DFT results

Within DFT-HSE06, the Cr_Nb defect in B-niobium pentoxide (C2/c) is found to have a Cr–O nearest-neighbour bond length for charge +1 of 1.56 Å, an off-center distance of the Cr dopant, charge state +1 of 0.04 Å, a Cr–O nearest-neighbour bond length for charge 0 of 1.56 Å, an off-center distance of the Cr dopant, charge state 0 of 0.08 Å, a Cr–O nearest-neighbour bond length for charge -1 of 1.69 Å and an off-center distance of the Cr dopant, charge state -1 of 0.14 Å.